Simulation summary

r2SCAN+rVV10 gives Zn_5 on unpassivated Si(100) p(2×2) (buckled-dimer reconstruction) (best structure from the search, no reaction with the substrate) (remark: this method missed its lab check) an energy released per atom when isolated adatoms aggregate into the cluster (positive if exothermic) of 0.27 eV, a detachment energy of one atom to an isolated adatom of 0.66 eV, an excess energy per atom relative to the bulk metal of -0.09 eV, a per-atom atomisation energy of the adsorbed cluster into gas-phase atoms, leaving the clean slab of 1.78 eV and a fragmentation energy into adsorbed clusters of 3 and 2 atoms of 0.59 eV.
RPBE gives Sb_6 on F-terminated TiN(111), F filling every site of the next N layer (best structure from the search, no reaction with the substrate) (remark: the same calculation in r2SCAN+rVV10 missed its lab check; rests on an intact structure that is metastable against reacting with the surface; an idealized termination) an energy released per atom when isolated adatoms aggregate into the cluster (positive if exothermic) of 2.05 eV and a detachment energy of one atom to an isolated adatom of 2.46 eV.